{"compound": "gaseous Si3Cl8", "system": "name: octachlorotrisilane", "method": "ωB97M-V//ωB97X-D3(BJ)", "remark": "not checked against measurements", "EA_vert [eV]": 0.39, "vertical detachment energy of the anion [eV]": 2.70}
{"compound": "gaseous OsS", "system": "name: osmium monosulfide", "method": "CCSD(T)//ωB97X-D3(BJ)", "remark": "not checked against measurements; includes a large, rough spin-orbit shift", "EA_vert [eV]": 2.25, "EA_ad [eV]": 2.27, "vertical detachment energy of the anion [eV]": 2.27}
{"compound": "gaseous NbI", "system": "name: niobium monoiodide", "method": "CCSD(T)//ωB97X-D3(BJ)", "remark": "not checked against measurements; probably a little low, as the bonds to iodine come out too short", "EA_vert [eV]": 1.14}
{"compound": "gaseous PdCl2", "system": "name: palladium dichloride", "method": "r2SCAN-D4//ωB97X-D3(BJ)", "remark": "not checked against measurements; an electronic state is unsure", "EA_vert [eV]": 3.60}
{"compound": "gaseous RuI(CO)4", "system": "name: tetracarbonyliodoruthenium", "method": "ωB97M-V//ωB97X-D3(BJ)", "remark": "not checked against measurements; probably a little low, as the bonds to iodine come out too short", "EA_vert [eV]": 2.22, "vertical detachment energy of the anion [eV]": 3.24}
{"compound": "gaseous CoF(CO)3", "system": "name: tricarbonylfluorocobalt", "method": "r2SCAN-D4//ωB97X-D3(BJ)", "remark": "not checked against measurements; the double hybrid and the other functionals disagree; a ground state's spin is unsure", "EA_vert [eV]": 1.32}
{"compound": "gaseous TiFCl", "system": "name: chlorofluorotitanium", "method": "PBE0-D3(BJ)//ωB97X-D3(BJ)", "remark": "not checked against measurements", "EA_vert [eV]": 0.97}
{"compound": "gaseous YI2(OH)", "system": "name: hydroxodiiodoyttrium", "method": "PBE0-D3(BJ)//ωB97X-D3(BJ)", "remark": "not checked against measurements; probably a little low, as the bonds to iodine come out too short", "EA_vert [eV]": 1.17, "vertical detachment energy of the anion [eV]": 1.42}
{"compound": "gaseous RuO3", "system": "name: ruthenium trioxide", "method": "ωB97M-V//ωB97X-D3(BJ)", "remark": "not checked against measurements; unsure, as CCSD(T) disagrees", "EA_vert [eV]": 2.83, "EA_ad [eV]": 3.18}
{"compound": "gaseous SnF4(OH2)", "system": "name: aquatetrafluorotin", "method": "ωB97M-V//ωB97X-D3(BJ)", "remark": "not checked against measurements", "EA_vert [eV]": 0.70, "electron affinity (adiabatic, anion in loosely held pieces) [eV]": 2.24, "VDE (fragmented anion, loosely held together) [eV]": 4.53}
{"compound": "gaseous CuCl(vtms)", "system": "name: chloro(vinyltrimethylsilane)copper", "method": "r2SCAN-D4//ωB97X-D3(BJ)", "remark": "not checked against measurements", "EA_vert [eV]": 0.32, "EA_ad [eV]": 0.80, "vertical detachment energy of the anion [eV]": 1.14}
{"compound": "gaseous MoCp2", "system": "name: bis(cyclopentadienyl)molybdenum", "method": "r2SCAN-D4//ωB97X-D3(BJ)", "remark": "not checked against measurements", "EA_vert [eV]": 0.27, "EA_ad [eV]": 0.50, "vertical detachment energy of the anion [eV]": 0.58}
{"compound": "gaseous SnFI2", "system": "name: fluorodiiodotin", "method": "PBE0-D3(BJ)//ωB97X-D3(BJ)", "remark": "not checked against measurements; probably a little low, as the bonds to iodine come out too short", "EA_vert [eV]": 3.14, "vertical detachment energy of the anion [eV]": 4.01}
{"compound": "gaseous SiFCl", "system": "name: chlorofluorosilylene", "method": "r2SCAN-D4//ωB97X-D3(BJ)", "remark": "not checked against measurements", "EA_vert [eV]": 0.72, "vertical detachment energy of the anion [eV]": 1.15}
{"compound": "gaseous GeMeI", "system": "name: iodo(methyl)germanium", "method": "ωB97M-V//ωB97X-D3(BJ)", "remark": "not checked against measurements; probably a little low, as the bonds to iodine come out too short", "EA_vert [eV]": 1.05, "vertical detachment energy of the anion [eV]": 1.35}
{"compound": "gaseous RhOI", "system": "name: iodooxorhodium", "method": "PBE0-D3(BJ)//ωB97X-D3(BJ)", "remark": "not checked against measurements; probably a little low, as the bonds to iodine come out too short", "EA_vert [eV]": 2.34, "vertical detachment energy of the anion [eV]": 3.23}